compound; system; functional; remark; length of the breaking Cu-O bond in the transition state [Å]; Bader charge on the adsorbate in the transition state (net) [e]; ZPE correction to the forward barrier [eV]
reaction Cu(hfac)(vtms)* → Cu(vtms)* + hfac* on Al-terminated θ-CuAl2(001) precovered with 15.9 Al per nm²; 1.83 nm² cell, hfac: hexafluoroacetylacetonate, vtms: vinyltrimethylsilane, SiC5H12; rev-vdW-DF2; "the saddle has no imaginary mode on a rigid slab; the surface itself rearranges"; 2.28; -2.71; -0.01